{"formula": "Li3TaSe4", "sg": "P-43m", "xc": "DFT-LDA", "conduction-band effective mass [m₀]": 1.06}
{"formula": "hexagonal LaScO3", "sg": "P-6m2", "xc": "WC", "conduction-band effective mass [m₀]": 0.53}
{"formula": "Cs2ScAlTe4", "sg": "C2", "xc": "r²SCAN", "remark": "doubtful", "conduction-band effective mass [m₀]": 1.91}
{"formula": "rhombohedral Ge5SSe2Te2", "sg": "R3m", "xc": "r²SCAN", "remark": "doubtful: the gap is so narrow that the bands may be inverted", "conduction-band effective mass [m₀]": 0.24}